Calculated properties

DFT (r2SCAN) run on moganite (SiO₂), (001) surface, 10.3 Å film finished: CBM depth below vacuum = 4.40 eV; vs expt.: SiO2 (amorphous): electron affinity = 0.9 eV (300 K, approximate)
DFT (LDA) run on KWN₂F (space group Pmmm), substitutional O impurity at the F site, 1 in 6 finished: substitutional energy = -0.91 eV